Computed values

interstitial carbon at the (111) twin boundary in NiSi (MnP structure type), areal solute density 1/1.14 nm⁻² / r2SCAN (remark: not checked against measurements) / minimum segregation energy over all sites, referenced to an interstitial site in bulk NiSi (negative = attractive) -1.70 eV